formula, case, method, remark, result
"alpha-cristobalite SiO2 (101) surface, single silanol coverage 4.9 /nm²", "reaction O-Si(OEt)3* → O-Si(OH)(OEt)2* + CH2=CH2 (alkene elimination; following O-H* + Si(OEt)4 → O-Si(OEt)3* + EtOH; the grafted Si is bonded to one O of the surface), cell cross-section 1.63 nm² parallel to the surface", HSE06-D3(BJ)//r2SCAN+rVV10, not checked against measurements, activation energy Ea 2.28 eV; reverse reaction barrier relative to the adsorbed product state 1.61 eV
"Si(100)-(2×1), with one H on each dimer atom", "reaction Ru(C6H6)(chd) → Ru(C6H6)* + chd (Ru(C6H6)(chd) = (benzene)(1,3-cyclohexadiene)ruthenium), 1.18 nm² cell", r2SCAN+rVV10, "this method missed its lab check on barriers; a lower path may exist; from a constrained structure, not a true saddle; the products lie above the transition state", barrier height measured from the adsorbed state 1.57 eV; energy of the transition state with respect to the separated reactants 1.00 eV